Computed values

Al2Sn2O7 [C2/c] / sX-LDA / calculated energy band gap 3.7 eV